First-principles data

rev-vdW-DF2 run on Ta(NtBu)(NEt2)3 adsorbed on bare Mo(110), undissociated, 0.65 molecules/nm² finished: shortest bond from adsorbate Ta to surface Mo = 2.72 Å